We ran DFT-PBEsol on randomly distributed F interstitials in Al₃Zr (space group I4/mmm) (tetragonal D0_23, ratio of defects to lattice sites 5.8:100) and found that its density of states at the Fermi level is 0.29 states/(eV atom).
We ran DFT-PBEsol on iodine atoms randomly occupying iridium lattice sites in Ir (space group Fm-3m) (5.8 defects per 100 lattice sites) and found that its density of states at the Fermi level is 0.94 states/(eV atom).
We ran PBEsol on rescaled r²SCAN geometries on a freestanding 0.43 nm thick membrane with (111) surface orientation, made of RhAl (space group Pm-3m) (5 atomic planes thick, aluminum outermost on each side) and found that its density of states at the Fermi level is 0.474 states/(eV atom).
We ran PBEsol + non-self-consistent spin-orbit coupling on rescaled r²SCAN geometries on a freestanding 0.44 nm thick membrane with (10-10) surface orientation, made of Ta₂N (space group P-3m1) (atomic layers: 5, termination: Ta on both faces, as-cut spacing to next Ta layer: 0.89 Å) and found that its density of states at the Fermi level is 1.36 states/(eV atom).
We ran PBEsol on rescaled r²SCAN geometries on a freestanding 1.14 nm thick membrane with (110) surface orientation, made of WSi₂ (space group I4/mmm) (5 layers of atoms, upper face decorated with ordered oxygen adatoms at an areal density of 5.6 nm⁻²) and found that its density of states at the Fermi level (per atom of the conductor) is 0.528 states/(eV atom).
When ruthenium atoms randomly occupying titanium lattice sites in TiSi₂ (space group Fddd) (concentration 9% on the titanium sublattice, 2.9 per 100 sites overall) is calculated with DFT-PBEsol, the density of states at the Fermi level is 0.32 states/(eV atom).
We ran DFT-r2SCAN on a freestanding 1.24 nm thick membrane with (111) surface orientation, made of Cu (space group Fm-3m) (6 layers of atoms, upper face decorated with ordered chlorine adatoms at an areal density of 9 nm⁻²) and found that its density of states at the Fermi level (per atom of the conductor) is 0.318 states/(eV atom).
When a free-standing 0.97 nm diameter [10-10] nanowire of WC (space group P-6m2) (36 atoms per repeat, as W18C18) is calculated with DFT-r2SCAN (remark: magnetic here, unlike the bulk, perhaps spuriously; functionals differ widely on its moments; another spin state competes), the density of states at the Fermi level is 0.286 states/(eV atom).
When a freestanding 1.83 nm thick membrane with (101) surface orientation, made of Al₃Ti (space group I4/mmm) (D0_22, 21-layer slab, both surfaces Al-terminated, cleavage plane 0.87 Å above the next Al plane) is calculated with RPBE on rescaled r²SCAN geometries, the density of states at the Fermi level is 0.414 states/(eV atom).
We ran DFT-PBEsol on randomly placed Ag atoms on Ta sites in Ta (space group Im-3m) (3.0 per 100 lattice sites) and found that its density of states at the Fermi level is 1.1 states/(eV atom).
We ran r²SCAN on PBEsol geometries on tantalum atoms randomly occupying ruthenium lattice sites in Ru (space group P6₃/mmc) (3.1 defects per 100 lattice sites) and found that its density of states at the Fermi level is 0.77 states/(eV atom).
When sulfur atoms randomly occupying rhodium lattice sites in Rh (space group Fm-3m) (5.8 defects per 100 lattice sites) is calculated with LDA on PBEsol geometries (remark: many defects may have changed form on relaxing), the density of states at the Fermi level is 1.2 states/(eV atom).
When antimony atoms randomly occupying aluminum lattice sites in Al (space group Fm-3m) (12.0 defects per 100 lattice sites) is calculated with LDA on PBEsol geometries (remark: a cell changed shape, which a film might not allow), the density of states at the Fermi level is 0.45 states/(eV atom).
We ran LDA on PBEsol geometries on randomly distributed C interstitials in CoAl (space group Pm-3m) (defect-to-lattice-site ratio 11.8:100, initial spin moments aligned parallel) (remark: a cell changed shape, which a film might not allow; not fully relaxed) and found that its density of states at the Fermi level is 0.71 states/(eV atom).
When cobalt atoms randomly occupying silicon lattice sites in Co₂Si (space group Pnma) (defect site fraction 6.2/100 overall, 19% on Si sites, spin-polarized with FM initial guess) is calculated with DFT-PBEsol (remark: any ferromagnetism of this host is weak, and may not be real), the density of states at the Fermi level is 0.86 states/(eV atom).
When fluorine atoms randomly occupying nitrogen lattice sites in ZrN (space group Fm-3m) (concentration 6% on the nitrogen sublattice, 2.9 per 100 sites overall) is calculated with r²SCAN on PBEsol geometries, the density of states at the Fermi level is 0.32 states/(eV atom).